interstitial H at the interfaces of Si3N4 on both polar surfaces of GaN, 5.0 Å into the amorphous Si3N4 from interface 1, the Ga face, (0001), of GaN against Si3N4, bonded to 1 N at charge +1, bonded to 1 Si at charge -1 | r2SCAN meta-GGA (remark: one site in one model; one charge is only metastable; its depth differs with its charge; the same calculation in HSE06 missed its lab check) | thermodynamic charge transition level ε(+1/0) referenced to the GaN valence band maximum: 3.92 eV | thermodynamic charge transition level ε(+1/-1) referenced to the GaN valence band maximum: 2.44 eV